DFT results

When hcp Ru (11-22)[1-100] symmetric tilt grain boundary containing N (most stable solute configuration, Γ = 1/0.95 atoms/nm²) is calculated with DFT (r2SCAN), the shortest N-Ru distance from the solute is 1.90 Å, the Bader charge of the N solute is -1.07 e and the Voronoi volume of the N solute is 9.3 Å³.